Calculated properties

## zirconium silicate (F-43m, No. 216)
LDA results
polycrystalline shear modulus in the Voigt-Reuss-Hill approximation: 19.64 GPa
Young's modulus E in the Hill approximation: 55.63 GPa
c<sub>11</sub>: 128.4 GPa
c<sub>12</sub>: 102.2 GPa
c<sub>44</sub>: 25.75 GPa
experiment: ZrSiO4 (zircon, I41/amd): shear modulus = 108.92 GPa (single crystal, 298 K, Hill average from single-crystal elastic constants, ultrasonic pulse), Young's modulus = 165 GPa (ceramic, 298 K)

## Hg5 Mg1 Se3 Te3 (P3m1, No. 156)
PBEsol results
remark: doubtful: the k-mesh, or the interpolation on it, may be too coarse
polycrystalline shear modulus in the Voigt-Reuss-Hill approximation: 11.18 GPa
Young's modulus E in the Hill approximation: 30.93 GPa
c<sub>11</sub>: 59.68 GPa
c<sub>12</sub>: 43.14 GPa
Poisson's ratio (Voigt–Reuss–Hill average): 0.383
polycrystalline longitudinal sound velocity: 2.846 km/s

## ZrIr4Ga (F-43m)
PET-OMat-S (machine-learned potential) results
polycrystalline shear modulus in the Voigt-Reuss-Hill approximation: 38.67 GPa
Young's modulus E in the Hill approximation: 109.6 GPa
c<sub>11</sub>: 260.9 GPa
c<sub>12</sub>: 199.1 GPa
c<sub>44</sub>: 44.92 GPa

## cubic potassium tantalate
PBEsol results
polycrystalline shear modulus in the Voigt-Reuss-Hill approximation: 128.9 GPa
Young's modulus E in the Hill approximation: 319.4 GPa
Poisson's ratio (Voigt–Reuss–Hill average): 0.239
polycrystalline longitudinal sound velocity: 7.324 km/s
aggregate shear-wave velocity V<sub>S</sub>: 4.290 km/s
θ<sub>D</sub>^el: 606.8 K
experiment: shear modulus = 124 GPa, Young's modulus = 316 GPa, Poisson's ratio = 0.27, Debye temperature = 594 K (cubic perovskite, from elastic constants)

## wurtzite Si<sub>0.5</sub>Ge<sub>0.5</sub> (P6<sub>3</sub>mc, No. 186)
GFN1-xTB (tight binding) results
polycrystalline shear modulus in the Voigt-Reuss-Hill approximation: 37.98 GPa
Young's modulus E in the Hill approximation: 97.61 GPa
E − E<sub>ZB</sub>: 12.79 meV per atom

## ordered Si<sub>0.5</sub>Sn<sub>0.5</sub> (Imm2, No. 44)
PBE results
polycrystalline shear modulus in the Voigt-Reuss-Hill approximation: 28.57 GPa
Young's modulus E in the Hill approximation: 72.22 GPa
Poisson's ratio (Voigt–Reuss–Hill average): 0.264
calculated Vickers hardness (empirical relation): 4.313 GPa
polycrystalline longitudinal sound velocity: 4.631 km/s
aggregate shear-wave velocity V<sub>S</sub>: 2.622 km/s

## vacancy-ordered double perovskite Cs2PbCl6 (Fm-3m)
MACE-MPA-0 (machine-learned potential) results
polycrystalline shear modulus in the Voigt-Reuss-Hill approximation: 5.13 GPa
Young's modulus E in the Hill approximation: 12.87 GPa
c<sub>11</sub>: 16.80 GPa
c<sub>12</sub>: 4.65 GPa
c<sub>44</sub>: 4.59 GPa
Poisson's ratio (Voigt–Reuss–Hill average): 0.254

## ZnO (Fm-3m), on the lattice of NiO
SevenNet-l3i5 (machine-learned potential) results
polycrystalline shear modulus in the Voigt-Reuss-Hill approximation: 79.24 GPa
Young's modulus E in the Hill approximation: 214.4 GPa
c<sub>11</sub>: 355.8 GPa
c<sub>12</sub>: 185.8 GPa
c<sub>44</sub>: 75.59 GPa
Poisson's ratio (Voigt–Reuss–Hill average): 0.353
experiment: unstrained ZnO (P63mc): Young's modulus = 124 GPa (298 K); unstrained ZnO (zincite, P63mc): shear modulus = 44.2 GPa (polycrystal, 298 K, 99% dense, ultrasonic interferometry), Poisson's ratio = 0.357 (polycrystal, 298 K, 99% dense, ultrasonic interferometry)

## Mn1 P2 Ti1 (P-3m1, No. 164)
PET-OMat-S (machine-learned potential) results
polycrystalline shear modulus in the Voigt-Reuss-Hill approximation: 83.80 GPa
Young's modulus E in the Hill approximation: 205.6 GPa
c<sub>11</sub>: 183.8 GPa
c<sub>12</sub>: 60.49 GPa
c<sub>13</sub>: 104.4 GPa
c<sub>33</sub>: 268.2 GPa

## Al1 Ga3 P2 Sb2 (Pmm2, No. 25)
PET-OMAD-S (machine-learned potential) results
polycrystalline shear modulus in the Voigt-Reuss-Hill approximation: 34.12 GPa
Young's modulus E in the Hill approximation: 86.54 GPa

## Bi3 Sb3 Se4 Te5 (Cm, No. 8)
PET-OMat-S+D3(BJ) (machine-learned potential) results
polycrystalline shear modulus in the Voigt-Reuss-Hill approximation: 16.99 GPa
Young's modulus E in the Hill approximation: 43.62 GPa

## ordered Ta<sub>0.5</sub>Nb<sub>0.5</sub>N (P-6m2, No. 187)
PET-MAD-S 1.6 (machine-learned potential) results
polycrystalline shear modulus in the Voigt-Reuss-Hill approximation: 219.3 GPa
Young's modulus E in the Hill approximation: 522.5 GPa
c<sub>11</sub>: 544.1 GPa
c<sub>12</sub>: 147.7 GPa
c<sub>13</sub>: 108.6 GPa
c<sub>33</sub>: 731.9 GPa

## Al2 Sr1 Te4 (I422, No. 97), on the lattice of BaAl2Te4
rev-vdW-DF2 results
polycrystalline shear modulus in the Voigt-Reuss-Hill approximation: 12.67 GPa
Young's modulus E in the Hill approximation: 31.45 GPa
c<sub>11</sub>: 26.05 GPa
c<sub>12</sub>: 16.75 GPa
c<sub>13</sub>: 10.27 GPa

## Bi1 S1 Sb1 Te2 (R3m, No. 160)
PET-MAD-S 1.6+D3(BJ) (machine-learned potential) results
polycrystalline shear modulus in the Voigt-Reuss-Hill approximation: 19.56 GPa
Young's modulus E in the Hill approximation: 49.46 GPa
c<sub>11</sub>: 74.24 GPa
c<sub>12</sub>: 24.10 GPa
c<sub>13</sub>: 22.03 GPa
c<sub>33</sub>: 42.03 GPa

## sodium iodide (Fm-3m, No. 225)
LDA results
polycrystalline shear modulus in the Voigt-Reuss-Hill approximation: 12.01 GPa
Young's modulus E in the Hill approximation: 30.25 GPa
c<sub>11</sub>: 46.89 GPa
c<sub>12</sub>: 7.95 GPa
c<sub>44</sub>: 8.60 GPa
experiment: shear modulus = 8.59 GPa (NaCl structure, polycrystal, 298 K, Voigt-Reuss-Hill average of single-crystal constants, from single-crystal elastic constants), Young's modulus = 22 GPa, C11 = 30.25 GPa, C12 = 8.9 GPa (NaCl type, single crystal, 298 K), C44 = 7.36 GPa (rocksalt)

## Au1 In1 O3 (C2/c, No. 15)
SevenNet-0 (machine-learned potential) results
polycrystalline shear modulus in the Voigt-Reuss-Hill approximation: 32.37 GPa
Young's modulus E in the Hill approximation: 83.73 GPa
Poisson's ratio (Voigt–Reuss–Hill average): 0.294
polycrystalline longitudinal sound velocity: 3.631 km/s
aggregate shear-wave velocity V<sub>S</sub>: 1.962 km/s
θ<sub>D</sub>^el: 269.2 K